Ca2Pd3Sn2 (space group R3m, #160) by PET-OMAD-S (machine-learned potential) → minimum optical phonon frequency ω_min at the Γ point (imaginary modes negative) 68.06 1/cm
Ta2Nb3V (space group R-3m, #166) by PET-OMat-S (machine-learned potential) → minimum optical phonon frequency ω_min at the Γ point (imaginary modes negative) 119.2 1/cm
Ta2CoAl3 (space group R-3m), +1% uniaxial strain along [11-20] by SevenNet-l3i5 (machine-learned potential) → minimum optical phonon frequency ω_min at the Γ point (imaginary modes negative) 66.77 1/cm
MgScPtAu (space group F-43m, #216) by optPBE-vdW → minimum optical phonon frequency ω_min at the Γ point (imaginary modes negative) 67.16 1/cm
KNa2VO4 (space group I-42m, #121), P = 2.5 GPa by r²SCAN → minimum optical phonon frequency ω_min at the Γ point (imaginary modes negative) 146.4 1/cm
Zr3TiN (space group Pm-3m, #221) by SevenNet-l3i5 (machine-learned potential) → minimum optical phonon frequency ω_min at the Γ point (imaginary modes negative) 91.00 1/cm
BaCu4As2 (space group Cmmm, #65) by PET-OMAD-S (machine-learned potential) → minimum optical phonon frequency ω_min at the Γ point (imaginary modes negative) 26.89 1/cm
chalcopyrite MgSnAs2 by r²SCAN → minimum optical phonon frequency ω_min at the Γ point (imaginary modes negative) 67.48 1/cm, Tr(κL)/3 at 300 K 13.63 W/(m K), lattice thermal conductivity perpendicular to the c axis at 300 K 13.45 W/(m K), c-axis κ_lat at 300 K 13.99 W/(m K), average κL at 300 K (isotopically pure) 13.91 W/(m K)
PbHg2ZnS4 (space group I-42m), on the lattice of CdHg2ZnS4 by r²SCAN → minimum optical phonon frequency ω_min at the Γ point (imaginary modes negative) -33.76 1/cm
L12 Pt3Ti (space group Pm-3m, #221) by HSE → minimum optical phonon frequency ω_min at the Γ point (imaginary modes negative) 101.8 1/cm
In4AlN5 (space group Imm2), -1.2% uniaxial strain along [010] by GGA-PBEsol → minimum optical phonon frequency ω_min at the Γ point (imaginary modes negative) 74.95 1/cm
ScNi5 (space group Cmmm, #65) by HSE (remark: doubtful) → minimum optical phonon frequency ω_min at the Γ point (imaginary modes negative) -530.1 1/cm
FeCo2Sn4 (space group I4/mmm, #139) by GGA-PBEsol → minimum optical phonon frequency ω_min at the Γ point (imaginary modes negative) -39.92 1/cm
Ca8SnGeP2 (space group I4/mmm) by LDA → minimum optical phonon frequency ω_min at the Γ point (imaginary modes negative) 78.45 1/cm
Cu2BrI (space group P42cm) by r²SCAN+D3(BJ) → minimum optical phonon frequency ω_min at the Γ point (imaginary modes negative) -42.95 1/cm
GeC2N4 (space group Pn-3m, #224), constrained to the SiC2N4 lattice by r²SCAN → minimum optical phonon frequency ω_min at the Γ point (imaginary modes negative) -293.5 1/cm
NaSrAlF6 (space group P312, #149) by HSE → minimum optical phonon frequency ω_min at the Γ point (imaginary modes negative) 61.22 1/cm
ZnHgSe2 (space group Cm, #8), uniaxial [001] strain of +2%, laterally clamped by r²SCAN → minimum optical phonon frequency ω_min at the Γ point (imaginary modes negative) 18.41 1/cm
W3SiGe5 (space group C2), +1.8% shear strain between [001] and [010] by r²SCAN → minimum optical phonon frequency ω_min at the Γ point (imaginary modes negative) 117.3 1/cm
TaW2ReP4 (space group C2) by GGA-PBEsol → minimum optical phonon frequency ω_min at the Γ point (imaginary modes negative) 110.4 1/cm, electron-phonon coupling strength λ 0.371, electron mean free path at 300 K 6.867 nm
Au2CdSiTe4 (space group I-4, #82) by r²SCAN → minimum optical phonon frequency ω_min at the Γ point (imaginary modes negative) 10.30 1/cm
Mg2CuAlSe4 (space group I-42m, #121), (100) in-plane biaxial strain of -1.5% by PET-OMAD-S (machine-learned potential) → minimum optical phonon frequency ω_min at the Γ point (imaginary modes negative) 60.87 1/cm
Ti2GaN (space group R-3m), +0.75% shear strain between [1-100] and [0001] by r²SCAN → minimum optical phonon frequency ω_min at the Γ point (imaginary modes negative) 131.4 1/cm
2H-CrS2, under +3.6% shear between [11-20] and [0001] by HSE06+D3 → minimum optical phonon frequency ω_min at the Γ point (imaginary modes negative) 17.64 1/cm